Ag5BiS5 (C2/m) by r²SCAN -> unscreened Drude ħω_p 3.23 eV, lowest unscreened intraband plasma energy over electric-field directions 2.27 eV, lowest-energy plasmon 16.36 eV, absorptance averaged over the solar spectrum in the opaque limit 61 %, visible light transmittance of a 10 nm film 52 %, bandwidth of hyperbolic dispersion 0.00 eV
triclinic Bi$_2$CoPd$_3$O$_8$ (P$\bar{1}$, no. 2) by r²SCAN+U -> unscreened Drude ħω_p 2.36 eV, lowest unscreened intraband plasma energy over electric-field directions 0.57 eV, lowest-energy plasmon 9.53 eV, absorptance averaged over the solar spectrum in the opaque limit 67 %, visible light transmittance of a 10 nm film 59 %, bandwidth of hyperbolic dispersion 0.97 eV
Sr3Tl5 (Cmcm) by r²SCAN -> unscreened Drude ħω_p 2.77 eV, lowest unscreened intraband plasma energy over electric-field directions 2.56 eV, lowest-energy plasmon 9.91 eV, localized surface plasmon resonance quality factor −ε$_1$/ε$_2$ at 633 nm 0.87, absorptance averaged over the solar spectrum in the opaque limit 31 %, visible light transmittance of a 10 nm film 33 %
trigonal La$_2$MgZn$_3$ (P$\bar{3}$m1, no. 164) by r²SCAN -> unscreened Drude ħω_p 2.60 eV, lowest unscreened intraband plasma energy over electric-field directions 2.45 eV, lowest-energy plasmon 12.13 eV, localized surface plasmon resonance quality factor −ε$_1$/ε$_2$ at 633 nm 0.45, absorptance averaged over the solar spectrum in the opaque limit 36 %, visible light transmittance of a 10 nm film 24 %
hexagonal Zr$_6$PtSe$_2$ (P$\bar{6}$2m, no. 189) by r²SCAN -> unscreened Drude ħω_p 2.96 eV, lowest unscreened intraband plasma energy over electric-field directions 1.55 eV, lowest-energy plasmon 11.54 eV, localized surface plasmon resonance quality factor −ε$_1$/ε$_2$ at 633 nm 0.04, absorptance averaged over the solar spectrum in the opaque limit 40 %, visible light transmittance of a 10 nm film 19 %
tetragonal BaCa$_2$RhIn (P4/mmm, no. 123) by r²SCAN -> unscreened Drude ħω_p 3.12 eV, lowest unscreened intraband plasma energy over electric-field directions 2.77 eV, lowest-energy plasmon 8.79 eV, absorptance averaged over the solar spectrum in the opaque limit 54 %, visible light transmittance of a 10 nm film 40 %, bandwidth of hyperbolic dispersion 0.00 eV
SrAg5Zn7 (Imm2) by r²SCAN -> unscreened Drude ħω_p 5.95 eV, lowest unscreened intraband plasma energy over electric-field directions 5.74 eV, lowest-energy plasmon 9.43 eV, localized surface plasmon resonance quality factor −ε$_1$/ε$_2$ at 633 nm 2.0, absorptance averaged over the solar spectrum in the opaque limit 17 %, visible light transmittance of a 10 nm film 33 %
BaPd2Al9 (P6/mmm) by r²SCAN -> unscreened Drude ħω_p 3.95 eV, lowest unscreened intraband plasma energy over electric-field directions 3.75 eV, lowest-energy plasmon 13.50 eV, localized surface plasmon resonance quality factor −ε$_1$/ε$_2$ at 633 nm 0.08, absorptance averaged over the solar spectrum in the opaque limit 37 %, visible light transmittance of a 10 nm film 12 %
RhIr (C2/m) by r²SCAN -> unscreened Drude ħω_p 7.79 eV, lowest unscreened intraband plasma energy over electric-field directions 7.34 eV, localized surface plasmon resonance quality factor −ε$_1$/ε$_2$ at 633 nm 0.41, absorptance averaged over the solar spectrum in the opaque limit 23 %, visible light transmittance of a 10 nm film 9 %, bandwidth of hyperbolic dispersion 0.00 eV
orthorhombic La$_3$Mg$_2$Zn$_9$ (Immm, no. 71) by r²SCAN -> unscreened Drude ħω_p 2.88 eV, lowest unscreened intraband plasma energy over electric-field directions 2.42 eV, lowest-energy plasmon 12.39 eV, localized surface plasmon resonance quality factor −ε$_1$/ε$_2$ at 633 nm 0.33, absorptance averaged over the solar spectrum in the opaque limit 35 %, visible light transmittance of a 10 nm film 20 %
orthorhombic TiGe (Pnma, no. 62) by r²SCAN -> unscreened Drude ħω_p 2.16 eV, lowest unscreened intraband plasma energy over electric-field directions 2.09 eV, lowest-energy plasmon 18.43 eV, absorptance averaged over the solar spectrum in the opaque limit 46 %, visible light transmittance of a 10 nm film 29 %, bandwidth of hyperbolic dispersion 0.00 eV
hexagonal SrAu$_2$In (P6$_3$/mmc, no. 194) by r²SCAN -> unscreened Drude ħω_p 5.85 eV, lowest unscreened intraband plasma energy over electric-field directions 3.99 eV, lowest-energy plasmon 8.90 eV, localized surface plasmon resonance quality factor −ε$_1$/ε$_2$ at 633 nm 1.3, absorptance averaged over the solar spectrum in the opaque limit 31 %, visible light transmittance of a 10 nm film 49 %